Simulation summary

[DFT (r2SCAN)] orthorhombic Ru5Ta3 (No. 65): unscreened plasma energy of the conduction electrons = 4.48 eV, minimum unscreened plasma energy over polarizations = 3.91 eV, lowest plasmon energy = 11.32 eV, solar absorptance αs (opaque) = 41 %, daylight transmission at 10 nm thickness = 13 %, spectral width of the indefinite-permittivity range = 0.00 eV
[DFT (r2SCAN)] cubic HfMg6O8 (No. 225): compression modulus = 138 GPa
[DFT (r2SCAN)] monoclinic Bi2PtPd4 (No. 12): volume per atom = 18.9 Å³/atom
[r2SCAN+rVV10] monoclinic Sn3Ag2Se8 (No. 12): density of electronic states at εF = 0.30 per eV per atom